DFT results

- unsupported 8-cation-layer HfO2 (100) slab cleaved from the antipolar Pbca phase, pristine surface, indexed using lattice parameters 10.0, 5.2 and 5.0 Å: r²SCAN+rVV10 (remark: not checked against measurements) average bond length d_avg of surface O coordinated to 2 metal atoms 1.98 Å, mean Bader charge qB of μ_2-O at the surface -1.23 e, average bond length d_avg of surface O coordinated to 4 metal atoms 2.21 Å, mean Bader charge qB of μ_4-O at the surface -1.36 e
- free-standing (011) slab of polar orthorhombic (Pca21) Hf0.5Zr0.5O2 with 8 cation layers, polar axis c, Hf and Zr in alternate planes, with 1 × (O replaced by N on the positive face and O replaced by F on the negative face) per 37 Å² cell: r²SCAN+rVV10 (remark: not checked against measurements) mean d(M–O_2c) at the P⁺ surface 2.00 Å, average Bader charge of 2-fold coordinated O on the positive polar surface -1.27 e, mean d(M–O_3c) at the P⁺ surface 2.13 Å, average Bader charge of 3-fold coordinated O on the positive polar surface -1.32 e
- free-standing (111) slab of polar orthorhombic (Pca21) ZrO2 with 3 cation layers, polar axis along c, clean surfaces: r²SCAN+rVV10 (remark: not checked against measurements) mean d(M–O_2c) at the P⁺ surface 2.03 Å, average Bader charge of 2-fold coordinated O on the positive polar surface -1.29 e, mean d(M–O_3c) at the P⁺ surface 2.15 Å, average Bader charge of 3-fold coordinated O on the positive polar surface -1.34 e, mean d(M–O_4c) at the P⁺ surface 2.19 Å, average Bader charge of 4-fold coordinated O on the positive polar surface -1.35 e
- unsupported (11-20) slab of corundum-type α-Ga2O3 (space group R-3c) containing 7 cation layers, pristine surface, indexed using lattice parameters 5.0, 5.0 and 13.4 Å: r²SCAN+rVV10 (remark: not checked against measurements) average bond length d_avg of surface O coordinated to 2 metal atoms 1.81 Å, mean Bader charge qB of μ_2-O at the surface -1.23 e, average bond length d_avg of surface O coordinated to 3 metal atoms 1.97 Å, mean Bader charge qB of μ_3-O at the surface -1.26 e, average bond length d_avg of surface O coordinated to 4 metal atoms 2.05 Å, mean Bader charge qB of μ_4-O at the surface -1.30 e
- free-standing (110)-oriented anatase TiO2 film (I41/amd, 18 cation layers thick), clean surface: r²SCAN+rVV10 (remark: not checked against measurements) average bond length d_avg of surface O coordinated to 2 metal atoms 1.85 Å, mean Bader charge qB of μ_2-O at the surface -1.08 e, average bond length d_avg of surface O coordinated to 3 metal atoms 1.95 Å, mean Bader charge qB of μ_3-O at the surface -1.17 e
- unsupported ultrathin film of rutile-phase GeO2 (P42/mnm) consisting of 4 cation planes parallel to (110), pristine surfaces, ε_biaxial = +2%: r²SCAN+rVV10 (remark: not checked against measurements) average bond length d_avg of surface O coordinated to 2 metal atoms 1.81 Å, mean Bader charge qB of μ_2-O at the surface -1.20 e, average bond length d_avg of surface O coordinated to 3 metal atoms 1.94 Å, mean Bader charge qB of μ_3-O at the surface -1.25 e